DFT results

Within RPBE//rev-vdW-DF2, the step in which adsorbed CH2C(O)CHC and adsorbed O react to give adsorbed CHC(O)CHC and adsorbed OH on Mo(110) (remark: not checked against measurements) is found to have a reaction energy (each species adsorbed separately) of 1.19 eV.